Calculated properties

[r²SCAN] O vacancy near the interface of m-HfO₂(001) on a-SiO₂, within monoclinic HfO₂, 0.8 Å away from interface no. 2 (remark: one site in one model; the same calculation in HSE06 missed its lab check): transition level above valence band of monoclinic HfO2 (+1/0) = 3.47 eV, transition level above valence band of monoclinic HfO2 (0/-1) = 4.57 eV